Calculated properties

Compound; Space group; Case; Theory; Remark; Result; experimental value
Ti₄CoSn₂ intermetallic; I4/mcm, tetragonal; -; DFT-PBE; -; highest spin magnetic moment among all atomic sites 0.000 μB; -
tin lanthanum tantalum oxide (Sn₂LaTaO₆); C2/m, monoclinic; -; SevenNet-l3i5+D3(BJ) (machine-learned potential); without LO-TO splitting; ω_max(Γ) 740 cm-1; -
4H-SiC; P6₃mc, hexagonal; +3% (0001) biaxial strain, out-of-plane dimension fixed; MEAM (force field); -; "strain energy Es 35.94 meV per atom; average in-plane stress (tensile positive) 17.53 GPa"; -
orthorhombic perovskite BaTiO₃; -; +3% (001) biaxial strain, out-of-plane dimension fixed; GW (G0W0@PBE); -; calculated minimum vertical band gap 4.149 eV; unstrained BaTiO3 (tetragonal, P4mm): smallest direct gap 3.13 eV (single crystal, 298 K, from k^2 extrapolation, optical absorption edge)
CoTiF6; Fm-3m; -3% biaxial strain in the (001) plane; DFT-r2SCAN; not the ground state; "mass per unit volume 3.305 g/cm^3; mean nearest-neighbour distance 1.857 Å; shortest center-to-vertex distance in the Ti coordination polyhedron 1.843 Å; maximum distance from Ti to its first-shell neighbors 1.864 Å"; -
AlBN₂; P3m1, trigonal; at a pressure of 4 GPa; AM05; -; calculated band gap Eg 4.03 eV; -
PdAuAg6; P4/mmm; -; SevenNet-0 (machine-learned potential); -; lowest Γ-point phonon frequency excluding acoustic modes (imaginary reported as negative) 56.66 cm-1; -
Ge; I4/mmm, tetragonal; -; DFT-r2SCAN; doubtful; "C44 43.92 GPa; ν_VRH 0.233; Vickers hardness (empirical model) 6.367 GPa; vL (polycrystal) 4.926 km/s; polycrystalline transverse sound velocity 2.908 km/s; ΘD (elastic) 331.7 K"; Ge (Fd-3m): Poisson's ratio 0.278 (close to -s12/s11, cube-axis value), microindentation hardness 7.644 GPa, longitudinal speed of sound 5400 m/s (low frequency), transverse speed of sound 3.1 km/s (293 K), Debye temperature 374 K
zirconium molybdenum sulfide (ZrMoS₄); P6̄m2, hexagonal; ε_biax = +1% in the (0001) plane; rev-vdW-DF2; -; out-of-plane strain normal to (0001) -0.373 %; -
FeNi₂ intermetallic; Cmcm, orthorhombic; -; DFT-PBE; -; "DOS within ~0.4 eV of EF 0.923 states/eV per atom; spin polarisation in the vicinity of the Fermi level -58.32 %; highest spin magnetic moment among all atomic sites 2.736 μB; configurational energy (I4/mmm ordering taken as zero) -13.27 meV per atom"; -
TiBiFe2O6; C2/m; -; DFT-r2SCAN; not the ground state; magnetic moment 0.53 μB/atom; -
BN; -; sheet, +0.75% biaxial strain in its plane; DFT-r2SCAN; -; "strain energy Es 3.215 meV per atom; mean normal membrane stress (tension positive) 2.695 N/m"; -